Simulation summary

| Crystal | Case | Theory | Remark | Result |
|---|---|---|---|---|
| decomposition of surface-bound NH2NH to surface-bound NH2N and hydrogen adatom on Rh(100) | - | harmonic transition-state theory on rev-vdW-DF2 | this method missed its lab check on barriers | log10(k_1/s⁻¹), forward step, T = 200 °C 5.0; log10(k_1/s⁻¹), forward step, T = 300 °C 6.6; log10(k_1/s⁻¹), forward step, T = 400 °C 7.8; 300 °C reverse rate constant per site at unit coverages, log10(k/s⁻¹) 3.4 |
| CH3CH(CH2)NCHCH(ads) → CH3CH(CH)NCHCH(ads) + H(ads) on NiSi(010) (Ni/Si termination, b < a < c) | - | harmonic transition-state theory on optB88-vdW//rev-vdW-DF2 | the same calculation in rev-vdW-DF2 missed its lab check on barriers | log10(k_1/s⁻¹), forward step, T = 200 °C 0.4; log10(k_1/s⁻¹), forward step, T = 300 °C 2.6; log10(k_1/s⁻¹), forward step, T = 400 °C 4.2; 300 °C reverse rate constant per site at unit coverages, log10(k/s⁻¹) 6.3 |
| the reaction HI* → H* + I* on Ru(0001) precovered with 1.9 chd per nm² | 1.59 nm² cell, chd: 1,3-cyclohexadiene | harmonic transition-state theory on rev-vdW-DF2 | this method missed its lab check on clean surfaces' barriers; the saddle is mainly another motion than the bond's breaking | log10(k_1/s⁻¹), forward step, T = 200 °C 13.0; log10(k_1/s⁻¹), forward step, T = 300 °C 13.1; log10(k_1/s⁻¹), forward step, T = 400 °C 13.1; 300 °C reverse rate constant per site at unit coverages, log10(k/s⁻¹) -6.6 |
| AlH2Cl_ads → AlHCl_ads + H_ads on aluminum-terminated NiAl(100) | - | harmonic transition-state theory on r2SCAN+rVV10//rev-vdW-DF2 | the same calculation in rev-vdW-DF2 missed its lab check on barriers | log10(k_1/s⁻¹), forward step, T = 200 °C 8.4; log10(k_1/s⁻¹), forward step, T = 300 °C 9.3; log10(k_1/s⁻¹), forward step, T = 400 °C 9.9; 300 °C reverse rate constant per site at unit coverages, log10(k/s⁻¹) 7.7; log10 of the reactive uptake coefficient per gas-surface collision at T = 300 °C 0.0 |
| the reaction Hf(HCl)(NH2)Cl* → Hf(NH2)Cl* + HCl* on Hf/N-terminated HfN(100) | - | harmonic transition-state theory on rev-vdW-DF2 | this method missed its lab check on barriers; freeing the products takes more than this barrier; a reactant or product has no intact minimum; further bonds break past the saddle | log10(k_1/s⁻¹), forward step, T = 200 °C 10.9; log10(k_1/s⁻¹), forward step, T = 300 °C 11.2; log10(k_1/s⁻¹), forward step, T = 400 °C 11.4 |
| reaction Al(N(CH3)2)3* + CuI* → Al(N(CH3)2)3I* + Cu* on Al/Cu-terminated θ-CuAl2(101) | - | harmonic transition-state theory on RPBE//rev-vdW-DF2 | the path may rise further; only an estimate, as no saddle converged | log10 of the forward reaction rate per site in s⁻¹ at unit coverages and 200 °C -2.6; log10 of the forward reaction rate per site in s⁻¹ at unit coverages and 300 °C -0.1; log10 of the forward reaction rate per site in s⁻¹ at unit coverages and 400 °C 1.6; 300 °C reverse rate constant per site at unit coverages, log10(k/s⁻¹) 6.9 |
| loss of one O atom from adsorbed MoO2Br2 to the Mo(321) surface, leaving MoOBr2* and O*, at a bromine precoverage of 6.3 atoms per nm² | 1.11 nm² cell | harmonic transition-state theory on rev-vdW-DF2 | this method missed its lab check on clean surfaces' barriers; the layer rearranges into a higher form than its reference, and a lower one may exist; may be too fast, as any rise to the separated fragments isn't counted | log10(k_1/s⁻¹), forward step, T = 200 °C 7.2; log10(k_1/s⁻¹), forward step, T = 300 °C 8.1; log10(k_1/s⁻¹), forward step, T = 400 °C 8.8; log10 of the unblocked reaction probability per gas-surface encounter at 300 °C (no blocking by the layer) 0.0 |
| SiHOC(CF3)(CHC(CF3)(O))* → SiOC(CF3)(CHC(CF3)(O))* + H* on Ir(100) | - | harmonic transition-state theory on r2SCAN+rVV10//rev-vdW-DF2 | the same calculation in rev-vdW-DF2 missed its lab check on barriers; the barrier may be far too high, as the top wasn't joined to the reactant; no saddle, as the path falls straight to the products | log10(k_1/s⁻¹), forward step, T = 200 °C 4.4; log10(k_1/s⁻¹), forward step, T = 300 °C 6.0; log10(k_1/s⁻¹), forward step, T = 400 °C 7.0; 300 °C reverse rate constant per site at unit coverages, log10(k/s⁻¹) 2.6 |
| surface Co(CH2CHCH2)(CO)3 splitting into Co(CH2CHCH2)(CO)2 and CO, all adsorbed, on Co/Si-terminated CoSi(100) precovered with 6.4 Cl per nm² | 1.56 nm² cell | harmonic transition-state theory on optB88-vdW//rev-vdW-DF2 | the same calculation in rev-vdW-DF2 missed its lab check on clean surfaces' barriers; the surface itself rearranges; the layer rearranges into a higher form than its reference, and a lower one may exist; the barrier may be too high, as the path starts above the reactants' lowest state; the saddle has no imaginary mode on a rigid slab; may be too fast, as any rise to the separated fragments isn't counted | log10(k_1/s⁻¹), forward step, T = 200 °C 2.7; log10(k_1/s⁻¹), forward step, T = 300 °C 4.5; log10(k_1/s⁻¹), forward step, T = 400 °C 5.8 |
| bond-breaking step that turns adsorbed SiFN(CH3)2 into adsorbed SiN(CH3)2 plus fluorine adatom on Si/Ti-terminated Ti5Si3(0001) | - | harmonic transition-state theory on r2SCAN+rVV10//rev-vdW-DF2 | the same calculation in rev-vdW-DF2 missed its lab check on barriers; run without spin, with rev-vdW-DF2's change with spin added; the program warned about an electronic state; the barrier may be too low, as DFT didn't follow the whole path | log10(k_1/s⁻¹), forward step, T = 200 °C 8.9; log10(k_1/s⁻¹), forward step, T = 300 °C 9.6; log10(k_1/s⁻¹), forward step, T = 400 °C 10.1; 300 °C reverse rate constant per site at unit coverages, log10(k/s⁻¹) 2.9 |
| the reaction SiHCl3* → SiCl3* + H* on Si-terminated tetragonal MoSi2(112) precovered with 14.5 F per nm² | 1.24 nm² cell | harmonic transition-state theory on optB88-vdW//rev-vdW-DF2 | the same calculation in rev-vdW-DF2 missed its lab check on clean surfaces' barriers; the surface itself rearranges; the layer has a lower arrangement that the search missed; the layer rearranges into a higher form than its reference, and a lower one may exist; may include a further rebuilding of the surface; may be too fast, as any rise to the separated fragments isn't counted | log10(k_1/s⁻¹), forward step, T = 200 °C -4.9; log10(k_1/s⁻¹), forward step, T = 300 °C -1.9; log10(k_1/s⁻¹), forward step, T = 400 °C 0.2 |
| dissociation of adsorbed SiHCl3 into adsorbed SiCl3 and H on the O-covered, Si-terminated Mo3Si(110) surface (16.3 O nm⁻²) | 1.35 nm² cell | harmonic transition-state theory on r2SCAN+rVV10//rev-vdW-DF2 | the same calculation in rev-vdW-DF2 missed its lab check on clean surfaces' barriers; the surface itself rearranges; the layer rearranges into a lower form than its reference; counts from the reactant's rearranged layer; the top may be too high, as its layer is in a higher form than the reactant's; the search may have missed a lower arrangement of the layer; may include a further rebuilding of the surface; only an estimate, as no saddle converged; may be too fast, as any rise to the separated fragments isn't counted | log10(k_1/s⁻¹), forward step, T = 200 °C 0.3; log10(k_1/s⁻¹), forward step, T = 300 °C 2.4; log10(k_1/s⁻¹), forward step, T = 400 °C 3.9 |